Simulation summary

r²SCAN+rVV10//rev-vdW-DF2 run on surface step Si3H8* + Cl* → SiH3SiH2SiH2* + HCl* on the Si-terminated TaSi2(10-12) surface carrying 7.9 preadsorbed Cl per nm², 1.53 nm² surface supercell (remark: the same calculation in rev-vdW-DF2 missed its lab check on clean surfaces' barriers; the surface itself rearranges; the layer rearranges into a lower form than its reference; an adsorbed state may be short-lived; it may split as it lands; the layer has a lower arrangement that the search missed; the barrier may be too high, as the path starts above the reactants' lowest state; the layer rearranges into a higher form than its reference, and a lower one may exist; may include a further rebuilding of the surface) finished: reaction barrier referenced to the separately adsorbed reactants = 2.45 eV
rev-vdW-DF2 run on chlorine abstraction by Al(CH3)2Cl* from ZrCpCl3*, yielding ZrCpCl2* + Al(CH3)2Cl2*, on the Al termination of D0_23-ZrAl3(110) (remark: this method missed its lab check; further bonds break past the saddle) finished: reaction barrier referenced to the separately adsorbed reactants = 0.90 eV
RPBE//rev-vdW-DF2 run on Langmuir–Hinshelwood step Ir(CH2CHCH2)(CO)3* + O* → Ir(CH2CHCH)(CO)3* + OH* on the (111) surface of Ir precovered with 7.4 O per nm², 1.61 nm² surface supercell (remark: a ligand is bound by another atom than usual; an adsorbed state may be short-lived; the barrier may be far too high, as the path may not begin at the reactant's lowest pose) finished: reaction barrier referenced to the separately adsorbed reactants = 1.83 eV
optB88-vdW//rev-vdW-DF2 run on Langmuir–Hinshelwood step HCOOH* + F* → HCOO* + HF* on the (0001) surface of Ru precovered with 11.8 F per nm², 1.02 nm² surface supercell (remark: the same calculation in rev-vdW-DF2 missed its lab check on clean surfaces' barriers; only an estimate, as no saddle converged) finished: reaction barrier referenced to the separately adsorbed reactants = 1.10 eV
r²SCAN+rVV10//rev-vdW-DF2 run on the reaction Ti(CH3)2Cp2* + H* → Ti(CH3)Cp2* + CH4* on N/Ti-terminated TiN(100) (remark: the same calculation in rev-vdW-DF2 missed its lab check) finished: reaction barrier referenced to the separately adsorbed reactants = 0.87 eV
rev-vdW-DF2 run on reaction Rh(hfac)(CO)2* + H* → Rh(CO)2* + Hhfac* on Rh(111) precovered with 7.6 H per nm², 1.57 nm² cell, Hhfac: hexafluoroacetylacetone (enol), hfac: hexafluoroacetylacetonate (remark: this method missed its lab check on clean surfaces' barriers; the barrier may be too low, as DFT didn't follow the whole path; DFT didn't follow the whole path) finished: reaction barrier referenced to the separately adsorbed reactants = 1.09 eV
RPBE//rev-vdW-DF2 run on reaction Ni(tmeda)Cl2* + Al* → Ni(tmeda)Cl* + AlCl* on Al-terminated NiAl(100), tmeda: tetramethylethylenediamine (remark: the barrier may be too low, as DFT didn't follow the whole path; the barrier may be far too high, as the path may not begin at the reactant's lowest pose) finished: reaction barrier referenced to the separately adsorbed reactants = 0.73 eV
r²SCAN+rVV10//rev-vdW-DF2 run on reaction HI* + O* → OH* + I* on Sc/Si-terminated ScSi(010) (axes c < a < b) (remark: the same calculation in rev-vdW-DF2 missed its lab check; the top lies below the separated reactants or products) finished: reaction barrier referenced to the separately adsorbed reactants = -0.04 eV
rev-vdW-DF2 run on reaction ZrCp2Cl2* + Si* → ZrCp2Cl* + SiCl* on Si-terminated ZrSi2(021) (axes c < a < b) (remark: this method missed its lab check; the barrier may be far too high, as the path may not begin at the reactant's lowest pose) finished: reaction barrier referenced to the separately adsorbed reactants = 0.76 eV
r²SCAN+rVV10//rev-vdW-DF2 run on reaction MoCp2Cl2* + Zn* → MoCp2Cl* + ZnCl* on Mo(110) (remark: the same calculation in rev-vdW-DF2 missed its lab check; the barrier may be far too high, as the path may not begin at the reactant's lowest pose; DFT didn't follow the whole path) finished: reaction barrier referenced to the separately adsorbed reactants = 1.80 eV
rev-vdW-DF2 run on the reaction Ta(NH2)Cp2* + H* → Ta(NH2)(Cp)* + CpH* on N-terminated ε-TaN(10-11) (remark: this method missed its lab check; only an estimate, as no saddle converged) finished: reaction barrier referenced to the separately adsorbed reactants = 1.75 eV
rev-vdW-DF2 run on surface step Si2H6* + F* → SiH3SiH2* + HF* on the Si-terminated Mo3Si(110) surface carrying 14.8 preadsorbed F per nm², 1.35 nm² surface supercell (remark: this method missed its lab check on clean surfaces' barriers; the surface itself rearranges; the layer rearranges into a lower form than its reference; it may split as it lands; the layer has a lower arrangement that the search missed; the barrier may be too high, as the path starts above the reactants' lowest state; the layer rearranges into a higher form than its reference, and a lower one may exist; may include a further rebuilding of the surface) finished: reaction barrier referenced to the separately adsorbed reactants = 2.10 eV